r²SCAN predicts that LiCo2O4 in Fd-3m has a density of 5.04 g/cm³, an energy above competing phases of -35 meV/atom, a cohesive energy of 4.72 eV/atom and a states at Fermi level of 0.60 per eV per atom.

PBE predicts that Lu3SnN (lutetium tin nitride) in Pm-3m has a density of 10.72 g/cm³, a cohesive energy of 5.17 eV/atom and a states at Fermi level of 0.63 per eV per atom.